Calculated properties

With HSE, we obtain for K3ZnFe2F9 (#5) a calculated band gap of 3.67 eV.
With r²SCAN+rVV10, we obtain for La6AsS5 (#12) a D(EF) of 0.48 per eV per atom.
With r²SCAN+rVV10, we obtain for Sn3TeSeS (P21/m) an abs(CQ) for S of 3.52 MHz and a highest nuclear quadrupole resonance frequency of sulfur of 1.80 MHz.
With r²SCAN+rVV10, we obtain for Ba7SrAu3 (#8) an average Bader volume of Ba of 52.2 Å3, an average Bader volume of Sr of 44.0 Å3 and an average Bader volume of Au of 49.8 Å3.